Compound & Space group & Method & Remark & Result & experimental value \\
\hline
Ba3(AsO4)2 & R-3m & r²SCAN & - & density 5.57 g/cm³; cohesive energy 5.18 eV/atom & density 5.6 g/cm³ (trigonal) \\
CsTlC4O4 & I-4m2, tetragonal & r²SCAN & - & calculated band gap 2.05 eV & - \\
Na4O(O2) & P2/m, monoclinic & r2SCAN+rVV10 & - & formation energy -1.25 eV per atom & - \\
KSe & Immm, orthorhombic & r2SCAN+rVV10 & - & volume 35.7 Å³ per atom & - \\
NbS2Br2 & C2/m, monoclinic & HSE06+D3 & - & calculated band gap 2.32 eV & - \\
Li7Cu4Si4 & P-43m & r2SCAN, for the best-conducting or the mean polarisation & - & energy of the lowest plasmon for the best-conducting or the mean polarisation 2.69 eV & - \\
Pd3InSnS2 & R-3m, rhombohedral & r²SCAN & - & formation energy -0.49 eV per atom & - \\
CaNiGa2 & Cmcm & r2SCAN, for the best-conducting or the mean polarisation & above a zero of ε1 at 3.71 eV that is too damped to count & energy of the lowest plasmon for the best-conducting or the mean polarisation 13.06 eV & - \\